First-principles data

A surface Al atom (bonded to 5 O, and to N of the adsorbate; 1.8 Å below the adsorbate-free surface's top heavy atom) beside intact adsorbed Mo(NMe2)4 on amorphous Al2O3 with a surface OH density of 7.2 nm⁻² (coverage 0.90 × 10¹⁴ cm⁻²) was studied in PBEsol ΔSCF on r2SCAN+rVV10 geometries (remark: its lab check passed, but had no case like this; one small patch, and a learned potential made the glass; the surface is metastable, as it has a lower form; at best metastable, as a reacted form is lower), where its aluminum 2p3/2 core-electron binding energy shift (ΔCEBE) from the same level in the substrate equals 0.21 eV. Within PBEsol ΔSCF on r2SCAN+rVV10 geometries, a surface Al atom (bonded to 6 Ni and 4 Al, and to N and Si of the adsorbate; level with the adsorbate-free surface's top heavy atom) beside reacted trisilylamine (split into H7NSi3 (on Al and Ni) and 2 × H (on Ni)) on bare NiAl (110) substrate (coverage 1.08 × 10¹⁴ cm⁻²) (remark: its lab check passed, but had no case like this; other products may be lower) is found to have an aluminum 2p3/2 core-electron binding energy shift (ΔCEBE) from the same level in the substrate of 0.57 eV. A surface Al atom (bonded to 3 N, and to Cl of the adsorbate; level with the adsorbate-free surface's top heavy atom) beside intact adsorbed AlMe2Cl on bare AlN(10-10) (coverage 1.08 per nm²) was studied in r2SCAN ΔSCF on r2SCAN+rVV10 geometries (remark: its lab check passed, but had no case like this; at best metastable, as a reacted form is lower), where its aluminum 2p3/2 core-electron binding energy shift (ΔCEBE) from the same level in the substrate equals 0.63 eV, its ΔBE_initial(Al 2p3/2) vs. substrate peak equals 0.49 eV and its Al 2p3/2 core-level shift from the substrate line (final-state part only) equals 0.14 eV. An Al atom (bonded to O and 2 C, and to O of the surface) of intact adsorbed AlMe2(OiPr) on amorphous SiO2 with a surface Si-CH3 density of 4.1 nm⁻² (coverage 0.69 × 10¹⁴ cm⁻²) was studied in PBEsol ΔSCF on r2SCAN+rVV10 geometries (remark: not checked against measurements; one small patch, and a learned potential made the glass), where its ΔBE(Al 2p3/2) vs. Al bonded to O and 2 C in AlMe2(OiPr) gas equals -0.99 eV. Within r2SCAN ΔSCF on r2SCAN+rVV10 geometries, a surface Al atom (bonded to 6 Ru and 3 Al, and to F of the adsorbate; 0.1 Å above the adsorbate-free surface's top heavy atom) beside intact adsorbed TaF5 on bare RuAl (110) substrate (coverage 1.00 × 10¹⁴ cm⁻²) (remark: its lab check passed, but had no case like this) is found to have an aluminum 2p3/2 core-electron binding energy shift (ΔCEBE) from the same level in the substrate of 0.76 eV, a ΔBE_initial(Al 2p3/2) vs. substrate peak of 0.77 eV and an Al 2p3/2 core-level shift from the substrate line (final-state part only) of -0.01 eV.